| formula | system | functional | remark | result |
|---|---|---|---|---|
| amorphous SiO2 with 4.1 OH/nm² | reaction [C4H10O2Si]H* + RuO4 → [C4H10O2Si]ORuO2(OH)* at a full inhibitor layer of butyltrihydroxysilane (bound by Si(nBu)(OH)3 + H* → SiC4H11O2* + H2O; 2.8 per nm²), less one molecule per cell,, surface cell area 1.45 nm² | optB88-vdW//r2SCAN+rVV10 | not checked against measurements; an unconfirmed saddle; one patch of a glass that a learned potential made; the slab has a lower form | ΔETS (vs. separated reactants) 0.44 eV; energy barrier with respect to the adsorbed state 1.18 eV |
| bare Ru(0001) surface | reaction Ru(EtCp)(dmpd) → C14H19Ru* + H* (by C-H scission; Ru(EtCp)(dmpd) = (2,4-dimethylpentadienyl)(ethylcyclopentadienyl)ruthenium) at a full inhibitor layer of (dimethylamino)trimethylsilane (bound by SiMe3(NMe2) → SiC5H14N* + ½ H2; 1.9 per nm²), less one molecule per cell,, surface cell area 1.57 nm² | optB88-vdW//r2SCAN+rVV10 | not checked against measurements; an unconfirmed saddle | ΔETS (vs. separated reactants) -1.14 eV; energy barrier with respect to the adsorbed state 0.18 eV; change in transition-state energy on inhibition, inhibited minus uninhibited, most favourable site on each surface -0.10 eV |
| bare W(110) surface | reaction MoF6 → MoF6* (between the inhibitors) at a full inhibitor layer of pyridine (bound by pyridine → C5H4N* + ½ H2; 4.7 per nm²), less one molecule per cell,, surface cell area 1.48 nm² | rev-vdW-DF2//r2SCAN+rVV10 | not checked against measurements; the inhibitors move aside, over an unknown barrier; the top may be a constrained point on the way into the layer | ΔETS (vs. separated reactants) -1.74 eV |